Simulation summary

| compound | symmetry | case | method | remark | result |
|---|---|---|---|---|---|
| gaseous HfCl3(NEtMe) | - | name: trichloro(ethylmethylamido)hafnium | ωB97X-D3(BJ) | - | net Hirshfeld charge on the Hf atom 0.65 e; min. signed Hirshfeld charge on one Cl atom -0.21 e; most positive chlorine Hirshfeld atomic charge -0.19 e; NMeEt ligand charge (Hirshfeld) -0.03 e |
| water-induced splitting of the Si–N linkage of Si(NH2)2(OH)-NH2 (a molecular model of silicon nitride) in aqueous media | - | in neat water with 3 additional explicit waters, associative route | ωB97M-V/SMD//B3LYP-D4 | this method missed its lab check | electronic energy of the reactant complex relative to the isolated reactants -39.0 kJ/mol; electronic energy of the first transition state (Si–O bond formation with 2 hydrogen transfers) with respect to the isolated reactants 10.7 kJ/mol; electronic energy of the intermediate (IM, adduct) relative to the separated-reactant asymptote -72.9 kJ/mol; TS2 electronic energy (Si-N bond breaks, vs. free reactants) -59.2 kJ/mol; E_elec(PC) rel. to isolated reactants -115.5 kJ/mol |
| bare AlN(10-10) | - | Hf atom (bonded to 4 Cl, and to 2 N of the surface) of intact adsorbed HfCl4, coverage 1.08 per nm² | r²SCAN ΔSCF on r²SCAN+rVV10 geometries | not checked against measurements; less sure for a transition metal in a compound | Hf 4f7/2 BE shift, initial-state part (reference: Hf bonded to 4 Cl in gas-phase HfCl4) -0.27 eV |
| MoO2(NH3)Br2* → MoO2(NH2)Br2* + H* on the Mo/N-terminated β-Mo2N(001) surface | - | - | optB88-vdW//rev-vdW-DF2 | this method puts whole depositions too far uphill | ΔE_rxn (species adsorbed separately) 0.28 eV |
| AgMo6Se8 | R-3 | r2SCAN structure | LAK + Boltzmann transport with a constant mean free path | the same calculation in r2SCAN missed its lab check | ordinary Hall effect (OHE) coefficient in a weak a-axis magnetic field at 295 K (negative for electrons) -0.999 ×10⁻¹⁰ m³/C; normal Hall coefficient at 295 K in a weak magnetic field parallel to c (negative for n-type conduction) -5.04 ×10⁻¹⁰ m³/C; orientation-averaged normal Hall coefficient at 295 K (low field, negative for n-type conduction) -2.35 ×10⁻¹⁰ m³/C |
| Al2O3 (amorphous, 7.2 surface F per nm²) | - | N atom (bonded to O of the surface) of reacted NF3 (split into NO (with O from the slab, with no bond to the surface) and 3 × F (on Al)), surface coverage 0.90 nm⁻² | r²SCAN+rVV10 | one small patch, and a learned potential made the glass; the surface is metastable, as it has a lower form; other products may be lower | N(adsorbate)-O(surface) bond distance 1.08 angstrom; height above the topmost non-hydrogen atom of the adsorbate-free surface 1.0 angstrom |
| amorphous InGaZnO_x (In/Ga/Zn molar ratio 1/1/4) | - | Ga atom (bonded to 4 O at 1.85 to 1.90 Å), pristine, quenched model 2 | LAK on r²SCAN geometries | such values missed their lab check; a learned potential made the glass | ⁷¹Ga quadrupolar coupling constant C_Q 20.7 MHz |
| sinoite (disilicon dinitride oxide) | - | silicon monovacancy paired with substitutional fluorine on the oxygen site, charge -1, spin 1, about C1 symmetry, nucleus: Si with 1 O at 1.63 Å and 3 N at 1.69 to 1.74 Å, 1.69 Å from the atom with the most spin | DFT-HSE06 | - | local spin population from Voronoi analysis 0.008 electrons; integrated s spin density inside the atomic PAW sphere -0.003 electrons; site-projected net spin of p character (PAW sphere) -0.004 electrons; Nd↑ − Nd↓ in the atom's PAW sphere 0.010 electrons |
| gaseous NF2Cl | - | name: chlorodifluoroamine | ωB97M-V//ωB97X-D3(BJ) | not checked against measurements | adiabatic ionization potential 11.16 eV; EA (adiabatic, anion made up of loosely associated fragments) 2.27 eV |
| Br substituting for one Nb atom at a depth of 3.3 Å in Si-terminated NbSi2(10-12) | - | off-site relaxation of Br | BEEF-vdW on rescaled rev-vdW-DF2 geometries | the same calculation in rev-vdW-DF2 missed its lab check on pure metals; a host atom moved far off its site; metastable, as a structure with a displaced host atom lies over 1 eV lower | Br_Nb defect formation energy with chemical potentials fixed by gas-phase HBr minus ½ H2 for Br and the elemental solid for Nb 5.71 eV |
| Rh(111)/w-AlN(0001)/Rh(111) capacitor in short circuit | - | 8-cation-layer film, fcc Rh electrodes strained to the film's lattice, monodomain, sharp interfaces | TASK on r²SCAN+rVV10 geometries | the same calculation in HSE06 missed its lab check | Φn (P pointing away from the interface) 4.28 eV; Φn (P pointing toward the interface) 4.18 eV; hole injection barrier at the electrode from which the polarization points away 1.73 eV; Φp (P pointing toward the interface) 1.83 eV |
| non-crystalline Ta2O5 with 4.7 surface OH groups per square nanometer | - | reaction Ru(tmm)(CO)3 → Ru(tmm)(CO)2* + CO (Ru(tmm)(CO)3 = tricarbonyl(trimethylenemethane)ruthenium) at a full inhibitor layer of acetylacetone (enol) (bound by Hacac + OH* → C5H7O2* + H2O; 3.1 per nm²), less one molecule per cell,, in-plane cell area 1.27 nm² | r²SCAN+rVV10 | not checked against measurements; one patch of a glass that a learned potential made; the slab has a lower form | final-state energy with products adsorbed, relative to reactants at infinite separation 0.46 eV; reaction energy between isolated reactants and isolated products 0.62 eV |
| gaseous Mo(CO)2(CNMe) | - | name: dicarbonyl(methyl isocyanide)molybdenum | r²SCAN-D4//ωB97X-D3(BJ) | - | ionisation energy (vertical) 7.10 eV |
| F* on clean Cu(100) | - | coverage of 0.99 nm⁻² | vdW-DF2 | - | shortest F(adsorbate)-Cu(surface) bond length 2.01 angstrom |
| MeNH2 adsorbed on Si0.5Ge0.5(100)-(2×1), with one H on each dimer atom | - | intact molecule, surface coverage 0.82 nm^-2 | r²SCAN+rVV10 | one random arrangement of the alloy | Bader charge on the adsorbate (net, positive for electron loss) 0.00 e; vacuum energy level shift on adsorption -0.24 eV |
| decomposition of surface-bound CH3CCHC to surface-bound CH2CCHC and hydrogen adatom on Ni(111) | - | - | rev-vdW-DF2 | this method missed its lab check | forward activation barrier from the adsorbed reactant 0.43 eV |
| beta-silicon nitride | - | substitutional tin on the silicon site, q = -2, Sn relaxed into a vacancy–Sn_i-like complex, phonon–electron scattering omitted, n_def = 1 × 10^20 cm^-3, directional avg. | HSE06 (partly with r²SCAN force constants) + T-matrix and Boltzmann transport | the same calculation in r2SCAN missed its lab check on dopants that give free carriers; this method makes the pure crystal's conductivity far too high | phonon thermal conductivity at 300 K with the defect's mass mismatch but unchanged force constants 85.8 W/(m·K) |
| amorphous InGaZnO4 | - | H atom (neighbours Zn at 1.61 Å (which has 4 O), Zn at 1.77 Å (4 O); nearest O at 2.41 and 2.44 Å) at interstitial H (charge -1; as H on metal; nearest metals Zn at 1.6 Å, Zn at 1.8 Å, In at 2.7 Å, In at 2.7 Å and Zn at 3.2 Å) | LAK on r²SCAN geometries | such values missed their lab check, which had only other elements; a learned potential made the glass; usually not the lowest form at this charge; includes a lasting rearrangement of the glass | ²H quadrupole coupling constant C_Q 0.064 MHz; asymmetry parameter η of the electric field gradient tensor 0.31 |
| Pca2_1 HfO2 (111) slab in vacuum (5 cation layers) | - | polar c axis, 1 O replaced with Cl (2 Cl per O) on each face of a 45 Å² surface cell | r²SCAN+rVV10 | not checked against measurements | mean d(M–O_4c) at the P⁻ surface 2.16 angstrom; mean Bader charge on O atoms coordinated to 4 cations on the negatively poled surface -1.32 e |
| elementary step Rh(acac)2* → Rh(CH3C(O)CHC(CH2)O)(acac)* + H* over Rh(111) | - | acac: acetylacetonate | RPBE//rev-vdW-DF2 | this method puts whole depositions too far uphill | ΔE_rxn (species adsorbed separately) -0.28 eV |
| polar orthorhombic (Pca21) ZrO2 with Gd on 12.5% of the cation sites, Ti on 6.25% of the cation sites and compensating vacancies on 3.12% of the O sites | - | stress-free, one quasi-random Zr26Gd4Ti2O62 cell, uniform polarization reversal with oxygen crossing the cation planes, through Pbcm | DFT (LDA) | not checked against measurements; the polar phase is strongly distorted | ferroelectric switching barrier 140.0 meV per formula unit; relative energy of the reversed state (initial state = 0, dopants not redistributed) 45.0 meV per formula unit; Psp (half the switching charge along c) 71.1 μC/cm2 |
| the reaction Al(N(CH3)2)2Cl* → Al(N(CH3)2)2* + Cl* on Al/Co-terminated CoAl(110) | - | - | harmonic transition-state theory on rev-vdW-DF2 | this method missed its lab check on barriers; the barrier may be far too high, as the path may not begin at the reactant's lowest pose | log10(kf/s⁻¹) at 200 °C 10.4; log10(kf/s⁻¹) at 300 °C 11.0; log10(kf/s⁻¹) at 400 °C 11.5; log10 of the reverse rate coefficient in s⁻¹ per surface site at 300 °C, for unit coverages of the reacting species 10.4; reactive sticking coefficient at 300 °C (log10) 0.0 |
| monoclinic tungsten(VI) oxide (WO3) | #14 | substitutional titanium on the tungsten site | DFT-r2SCAN | - | number of unpaired electrons in the +2 charge state 0.0; number of unpaired electrons in the +1 charge state 1; number of unpaired electrons in the 0 charge state 0.0; number of unpaired electrons in the -2 charge state 0.0 |
| gas-phase reaction Ti(C5Me5)(NH2)3 → Ti(C5Me5)(NH2)2 + NH2 | - | - | a collision-limit estimate on ωB97M-V//PBE0-D3(BJ) | not checked against measurements | upper bound on log10(k∞/s⁻¹) at 200 °C -15.3; upper bound on log10(k∞/s⁻¹) at 300 °C -9.4; upper bound on log10(k∞/s⁻¹) at 400 °C -5.3 |
| extra F atom on the surface of free-standing puckered monolayer SnS | - | - | rev-vdW-DF2 | not checked against measurements | formation energy for charge state q = 0, with F2 gas as the source -2.32 eV |
| gaseous InI3⁻ | - | doublet, anion of: indium triiodide | ωB97X-D3(BJ) | - | harm. freq. (mode 1/6, ascending) 38 cm-1; harm. freq. (mode 2/6, ascending) 39 cm-1; harm. freq. (mode 3/6, ascending) 58 cm-1; harm. freq. (mode 4/6, ascending) 157 cm-1; harm. freq. (mode 5/6, ascending) 185 cm-1; harm. freq. (mode 6/6, ascending) 186 cm-1 |
| a stack of MoSe2, WSe2 and MoSe2 (bottom to top) in AbA BcB AbA stacking | - | sites lettered from the bottom, anions in capitals, strained to a common lattice | HSE06 on r²SCAN+rVV10 geometries | not checked against measurements | calculated band gap 1.54 eV |
| atomic O adsorbed on bare Pt(111) | - | coverage 0.94 per nm² | r²SCAN+rVV10 | this method missed its lab check; the program warned about an electronic state | binding energy to the surface (negative if bound) -4.21 eV; adsorption energy E_ads, with ½ E(O2) as the adsorbate reference -1.38 eV |
| surface reaction CHOH(a) → COH(a) + H(a) on the N termination of ε-TaN(10-11) | - | - | r²SCAN+rVV10//rev-vdW-DF2 | the same calculation in rev-vdW-DF2 missed its lab check | forward activation barrier from the adsorbed reactant 0.77 eV |
| nitrogen-doped 2H-MoSe2 (P63/mmc) at a doping level of 5.0×10²⁰ atoms/cm³ (1.56% Se-site substitution) | - | neutral dopants periodically arranged in the layered bulk, cell fixed to the undoped r2SCAN+rVV10 one, spin-orbit interaction omitted | TASK on r²SCAN+rVV10 geometries | not checked against measurements; its carriers are neither clearly free nor bound; the valence band edge is ill-defined | doping-induced valence-band-edge shift ΔEv for the lowest split component (minority spin) -0.363 eV; minority-spin spectral weight carried by the lowest level arising from the splitting of the valence band maximum (VBM) 32 %; ΔE_VBM (doped − undoped, 2nd-lowest sublevel, minority spin) 0.249 eV; spectral weight of the second-lowest-energy component of the split valence band maximum in the minority-spin channel 65 % |
| gas-phase transition state en route from MoO2I2 and H2O to the addition product MoO(OH)2I2 | - | singlet PES | ωB97X-D3(BJ) | - | magnitude of ν_imag 1447 cm-1; Hirshfeld charge of the first reactant fragment -0.01 e |
| gas-phase dissociation MoO(NMe2) → Mo(NMe2) + O | - | - | CCSD(T)//ωB97X-D3(BJ) | not checked against measurements; some of this molecule's thresholds have a large triples correction | 0 K bond dissociation energy 6.83 eV |